DFT results

When Ag₂ZnPbO₄ in I4̄ is calculated with HSE (remark: doubtful), the harmonic average of the effective mass of holes over crystal directions is 0.400 m₀. We ran EV93 on SnGeSi₄ in Cm and found that its harmonic average of the effective mass of holes over crystal directions is 0.183 m₀. When CdHg3F8 in Pm is calculated with r²SCAN (remark: doubtful), the harmonic average of the effective mass of holes over crystal directions is 5.379 m₀. We ran EV93 on W4Te5Se3 in Cm (remark: doubtful) and found that its harmonic average of the effective mass of holes over crystal directions is 1.276 m₀. We ran WC on CsK3H4 in I4/mmm and found that its harmonic average of the effective mass of holes over crystal directions is 0.865 m₀. When K₂AlH₅ in P4/mmm is calculated with GGA-PBEsol, the harmonic average of the effective mass of holes over crystal directions is 0.844 m₀, the G_VRH is 15.85 GPa, the isotropic Young's modulus in the Voigt–Reuss–Hill (VRH) scheme is 38.23 GPa, the elastic stiffness constant C11 is 43.98 GPa and the elastic stiffness constant C12 is 1.56 GPa. When Ca₆ZrS₈ in Fm3̄m is calculated with GGA-PBEsol, the harmonic average of the effective mass of holes over crystal directions is 0.612 m₀, the G_VRH is 36.39 GPa, the isotropic Young's modulus in the Voigt–Reuss–Hill (VRH) scheme is 89.33 GPa, the elastic stiffness constant C11 is 119.0 GPa and the elastic stiffness constant C12 is 22.44 GPa. We ran r²SCAN on Sr₆SnS₈ in Fm3̄m and found that its harmonic average of the effective mass of holes over crystal directions is 0.669 m₀. We ran r²SCAN on SrCu₂GeS₂Se₂ in C2 (remark: doubtful) and found that its harmonic average of the effective mass of holes over crystal directions is 1.193 m₀. When BaBeSnO4 in Cm is calculated with HLE17, the harmonic average of the effective mass of holes over crystal directions is 3.101 m₀. When Na2Al2S3Te in C2 is calculated with GGA-PBEsol (remark: doubtful), the harmonic average of the effective mass of holes over crystal directions is 1.464 m₀. When KNaTeBr₂Cl₄ in C2 is calculated with LDA (remark: doubtful), the harmonic average of the effective mass of holes over crystal directions is 2.674 m₀. When Mg₂Si₂P₂SbAs in P1 is calculated with r2SCAN+D4, the harmonic average of the effective mass of holes over crystal directions is 0.299 m₀ and the ω_max(Γ) of the simulation cell is 469.7 cm-1. We ran SG4 on CsInBr₃ in Imm2 (remark: doubtful) and found that its harmonic average of the effective mass of holes over crystal directions is 1.731 m₀. When MgCd2ZnO4 in Imma is calculated with LDA (remark: doubtful: the gap is so narrow that the bands may be inverted), the harmonic average of the effective mass of holes over crystal directions is 0.716 m₀. When Be2Zn2Te3Se in Pm is calculated with MN12-L, the harmonic average of the effective mass of holes over crystal directions is 0.360 m₀. We ran r²SCAN on B₄P₂AsSb in Pmm2 and found that its harmonic average of the effective mass of holes over crystal directions is 0.254 m₀. We ran LDA on K₃NaH₂O₂Cl₂ in Pm and found that its harmonic average of the effective mass of holes over crystal directions is 2.342 m₀. When K₃Bi₃TeS₂Se₃ in Cm is calculated with r²SCAN (remark: doubtful: two programs disagree under PBEsol), the harmonic average of the effective mass of holes over crystal directions is 1.174 m₀. We ran rev-vdW-DF2 on ScPS₂ in Cm and found that its harmonic average of the effective mass of holes over crystal directions is 0.717 m₀. We ran HSE on In2MnCdF6 in Fm-3m (remark: not the ground state; doubtful) and found that its harmonic average of the effective mass of holes over crystal directions is 1.645 m₀. When BeAg₂PbS₄ in I4̄ is calculated with TASK (remark: doubtful), the harmonic average of the effective mass of holes over crystal directions is 0.857 m₀. When Ra2Zn4AsP3 in Amm2 is calculated with r²SCAN (remark: doubtful: the gap is so narrow that the bands may be inverted), the harmonic average of the effective mass of holes over crystal directions is 0.279 m₀. When Cs₂AgIrCl₆ in P3̄m1 is calculated with MS-PBEl, the harmonic average of the effective mass of holes over crystal directions is 2.710 m₀.